Task: estimate the LDA result for a neutral niobium vacancy defect (Vac_Nb) (site 3 of 3) in C3 Nb2 Ta1 in P2/m (simulation box of 24 atoms).
Answer: density of states within about 0.4 eV of the Fermi level 0.317 states/eV per atom

Task: estimate the LDA result for the (110) surface of PtNiSi2 in P4mm (9.2 Å film).
Answer: surface energy 0.98 J/m²

Task: estimate the PET-OMAD-S (machine-learned potential) result for Li3 P1 S2 Se2 in Fmm2.
Answer: energy of formation -0.84 eV per atom

Task: estimate the PBE result for Ag1 Co1 in R-3m.
Answer: energy of formation 0.44 eV per atom

Q: What does PBE+D3(BJ) give for a niobium atom occupying a molybdenum lattice site (Nb_Mo) (site 1 of 3) in ordered MoS1.5Se0.5 in P-6m2 (1 of 12 replaced)?
A: The substitution energy is -0.42 eV.

Q: What does PBE give for an iron atom occupying a cobalt lattice site (Fe_Co) in Co1 Ni1 Pd2 in Pmm2 (25% Fe-doped)?
A: The density of states within about 0.4 eV of the Fermi level is 1.125 states/eV per atom, the spin polarisation near the Fermi level is -59.55 %, the net spin moment of the cell is 13.54 μB and the largest spin moment on one atom is 2.996 μB.

Q: What does PBE give for a silver atom occupying a palladium lattice site (Ag_Pd) in Pd1 Pt3 Si4 in Pm (1 of 4 replaced)?
A: The density of states within about 0.4 eV of the Fermi level is 0.285 states/eV per atom.

Task: estimate the PBEsol result for B1 AlAs.
Answer: energy of formation -0.23 eV per atom
In the lab, AlAs (F-43m) shows a formation enthalpy of -27 kcal/mol.

Q: What does r2SCAN give for orthorhombic AgInS2(010) surface (film thickness 8.2 Å)?
A: The ionization potential is 6.10 eV.

Q: What does LDA give for Bi3 S2 Sb3 Se4 in P3m1?
A: The density of states within about 0.4 eV of the Fermi level is 0.166 states/eV per atom.

Q: What does MACE-MPA-0 (machine-learned potential) give for a neutral silicon vacancy defect (Vac_Si) in O8 Si1 Zr3 in P-43m (48-atom supercell, referenced to the pure elements)?
A: The defect formation energy is 14.13 eV.

Q: What does MEAM (force field) give for Al1 Ti1 in P-6m2?
A: The volume is 16.8 Å³ per atom.

Q: What does r²SCAN+D3(BJ) give for an atomically thin sheet of Bi1 S1 Sb1 Te2 in R3m (thickness of 3 layers)?
A: The theoretical band gap is 0.51 eV.

Q: What does vdW-DF-cx give for MgZn2-type CaLi2(10-10) surface (film thickness 10.6 Å) (remark: doubtful: it includes the strain energy of another functional's geometry)?
A: The surface energy is 0.70 J/m².

Task: estimate the PBEsol result for Ag1 Al4 Ga2 Hf4 Zn1 in P-1.
Answer: density 9.348 g/cm³, mean distance to the nearest neighbour 2.738 Å, lattice constant a 5.187 Å, lattice constant b 5.204 Å, lattice constant c 9.056 Å and mean distance from Al to its 6 nearest neighbours 2.616 Å

Q: What does PBEsol give for an atomically thin sheet of In6 S1 Se5 (remark: doubtful)?
A: The electron affinity is 4.37 eV.